Simulation summary

We ran DFT (r2SCAN) on a neutral vacant copper site (Va_Cu) in Pt3CuAl4 (space group R3) (32-atom cell) and found that its mean outward shift of the defect site's first shell of neighbours is -0.056 Å and its largest shift of a host atom is 0.110 Å. When a neutral chromium-on-iron antisite defect (Cr_Fe) in CrFeB4 (space group P-6m2) (24-atom cell) is calculated with DFT (PBEsol), the mean outward shift of the defect site's first shell of neighbours is 0.008 Å and the largest shift of a host atom is 0.018 Å. We ran DFT (r2SCAN) on a neutral vacant sulfur site (Va_S) (site 3 of 3) in Zr2Sn2S5Se3 (space group Cm) (24-atom cell) and found that its mean outward shift of the defect site's first shell of neighbours is 0.257 Å and its largest shift of a host atom is 0.508 Å. When a neutral copper-on-sulfur antisite defect (Cu_S) (next to 1 Li and 3 Zr) in LiCuZr4S8 (space group I-4m2) (28-atom cell) is calculated with DFT (PBE), the mean outward shift of the defect site's first shell of neighbours is 0.537 Å and the largest shift of a host atom is 1.768 Å. We ran PBE+D3(BJ) on a neutral vacant tellurium site (Va_Te) (site 2 of 6) in Bi5SbTe9 (space group Cm) (30-atom cell) and found that its mean outward shift of the defect site's first shell of neighbours is -0.149 Å and its largest shift of a host atom is 0.448 Å. When a neutral lithium-on-tin antisite defect (Li_Sn) (next to 13 Li and 1 Sn) in Li7Sn2 (space group Cmmm) (36-atom cell) is calculated with DFT (PBEsol), the mean outward shift of the defect site's first shell of neighbours is 0.072 Å and the largest shift of a host atom is 0.135 Å. We ran DFT (PBEsol) on a neutral tantalum-on-niobium antisite defect (Ta_Nb) in ordered Ta0.5Nb0.5C (space group R-3m) (28-atom cell) and found that its mean outward shift of the defect site's first shell of neighbours is -0.016 Å and its largest shift of a host atom is 0.017 Å. We ran DFT (PBE) on a neutral Si-on-Ge antisite in GeSiO4 (space group Pc) (24-atom cell) and found that its mean outward shift of the defect site's first shell of neighbours is -0.129 Å and its largest shift of a host atom is 0.163 Å.